DFT results

Compound	Symmetry	System	Method	Remark	Result
ZrSnPtSe3Te3	Cm	-	r2SCAN+D3(BJ)	-	near-Fermi-level density of states (DOS, window half-width ≈ 0.4 eV) 0.187 states/eV per atom; ΔH_mix relative to ZrPt₂Se₃Te₃ (P3m1) and ZrSn₂Se₃Te₃ (P3m1) -2.285 meV atom⁻¹
Ga₄Co₃Fe	P4/mmm, #123	Al(Ga) defect (next to 4 Co and 4 Fe), x_Al = 6.25%	r2SCAN	doubtful	near-Fermi-level density of states (DOS, window half-width ≈ 0.4 eV) 0.474 states/eV per atom; spin polarization near EF -16.10 %; total magnetization of the cell 12.27 μB; maximum site-projected spin moment 2.644 μB
CaIrGaAl	R3m	-	PBEsol	without LO-TO splitting	highest-frequency Γ mode without LO–TO splitting 363 1/cm
Sn₂Ge₅Se₃Te₄	P1, #1	Te(Sn)⁰ defect (next to 1 Se and 5 Te), pure-element reservoirs, 28-atom supercell	PBEsol	doubtful	ΔEf 0.87 eV
LuB12	Fm-3m	(001) surface, 3.7 Å film	rev-vdW-DF2	-	near-Fermi-level density of states (DOS, window half-width ≈ 0.2 eV) 0.345 states/eV per atom
PbSrTe₂	P-31m, #162	-	r2SCAN	-	average volume per atom 36.9 Å3/atom
Nb₈Ge(110) slab	Fmmm, #69	8.3 Å thick film	r2SCAN+rVV10	-	near-Fermi-level density of states (DOS, window half-width ≈ 0.2 eV) 0.905 states/eV per atom
SnGe	P21	(100) surface, 12.6 Å film, hydrogen-capped	HSE06	-	computed band gap 1.07 eV
CuRbFCl₂(100) slab	I4/mcm, #140	3.6 Å thick film	r2SCAN+D4	-	surface energy γ 0.29 J/m^2
Pt2In3	-	(0001) film, about 11 Å thick, with Ga for the outermost In	HSE06	-	near-Fermi-level density of states (DOS, window half-width ≈ 0.2 eV) 0.234 states/eV per atom
Ni2AuSe3	P-3m1	In substituting for Au, 1 in 6	HISS	-	near-Fermi-level density of states (DOS, window half-width ≈ 0.4 eV) 0.144 states/eV per atom
PtEuGe(001) slab	P2₁3, #198	9.7 Å thick film	HISS	-	near-Fermi-level density of states (DOS, window half-width ≈ 0.2 eV) 0.323 states/eV per atom; spin polarization near EF 15.43 %; maximum site-projected spin moment 6.981 μB
YAgSe2	P-3m1	(11-20) surface, 16.1 Å film	HISS	-	computed band gap 2.67 eV
Sr4SiGe3	Pmm2	As substituting for Ge (site 3 of 3), 1 in 12	r2SCAN	-	near-Fermi-level density of states (DOS, window half-width ≈ 0.4 eV) 0.393 states/eV per atom
SnPt₂Y	-	thin (10-10)-oriented layer, with a thickness of about 12 Å	PBEsol	-	computed band gap 0.00 eV
In₃Rh₂La₃(10-10) slab	P-62m, #189	13.2 Å thick film	HSE06	-	near-Fermi-level density of states (DOS, window half-width ≈ 0.2 eV) 0.511 states/eV per atom
WCaO₄	I4₁/a, #88	-	HSE06	-	computed band gap 5.74 eV
InScFr₂Br₆	Fm-3m, #225	Zn(In) defect, on 1 of 4 sublattice sites	TM	doubtful: it includes the strain energy of another functional's geometry	substitutional energy 1.30 eV
AlGaZn₂La(010) slab	Imm2, #44	10.5 Å thick film	r2SCAN	-	electron work function 3.82 eV
Ba₆O₅F	C2/m, #12	-	r2SCAN	-	min. internuclear distance 2.671 angstrom
Au₄Pd₄PtBa₃	P2, #3	-	PET-OMat-S (machine-learned potential)	-	formation energy from the elements -0.58 eV/atom
ordered PbZr₀.₅Ti₀.₅O₃	Cm, #8	Vac(Pb)⁰ defect (5-fold site), 40-atom supercell	HSE06	-	mean radial displacement of the defect's first coordination shell (positive outward) 0.201 angstrom; max. displacement of host atoms 0.569 angstrom
Sc5Co4Cu	P4/mmm	(110) surface, 8.7 Å film	PET-OMat-S (machine-learned potential)	-	surface energy γ 1.43 J/m^2
AlAuAg₄Cu₃	Cm, #8	-	HSE06	-	average volume per atom 15.5 Å3/atom
LuLaB₄C₄	P4/m, #83	-	PET-OMat-S (machine-learned potential)	-	G_VRH 108.8 GPa; Young's modulus (Voigt–Reuss–Hill average) 268.9 GPa; max. Γ phonon freq. (computed cell) 1321 1/cm; ΔH_mix relative to LuB₂C₂ (P4/mbm) and LaB₂C₂ (P4/mbm) 26.95 meV atom⁻¹; isotropic Poisson ratio (VRH) 0.235; longitudinal wave velocity of the polycrystalline aggregate 7.075 km s⁻¹
Mg4Au5Al	P4/mmm	neutral B interstitial, 40-atom cell, from the pure elements	r2SCAN	doubtful	ΔEf 2.34 eV
WNiO₄(001) slab	P2₁/c, #14	7.5 Å thick film	HSEsol	-	magnetic moment 0.33 μB/atom
SnGe₁₁	P-4m2, #115	B(Ge) defect (site 1 of 6), on 1 of 44 sublattice sites	optB88-vdW	doubtful: it includes the strain energy of another functional's geometry	substitutional energy 1.02 eV
PtNiTa₄	I422, #97	-	r2SCAN	-	transverse acoustic velocity vT in polycrystalline form 2.545 km s⁻¹; Debye characteristic temperature from elastic data 332.6 K
ordered Mg₀.₇₅Zn₀.₂₅S	P-43m, #215	Cl(S) defect, on 1 of 16 sublattice sites	HSE06	-	computed maximum bandgap in the neighbourhood of the Fermi energy 3.877 eV; computed energy of the lowest unoccupied state relative to the highest occupied state 0.000 eV
YLuBiSbO8	C2	-	HSE06	-	G_VRH 67.15 GPa; Young's modulus (Voigt–Reuss–Hill average) 175.4 GPa; ΔH_mix relative to YLuBi₂O₈ (C2) and YLuSb₂O₈ (C2) 6.541 meV atom⁻¹; isotropic Poisson ratio (VRH) 0.306; longitudinal wave velocity of the polycrystalline aggregate 5.489 km s⁻¹; transverse acoustic velocity vT in polycrystalline form 2.901 km s⁻¹
Ga₂Y₄O(100) slab	I4/mmm, #139	9.0 Å thick film	r2SCAN	doubtful: the cells may differ in a second way, such as a distortion that only some of them made, so their differences needn't come from the stated change	extent of the slab's atomic coordinates along the surface normal 7.708 angstrom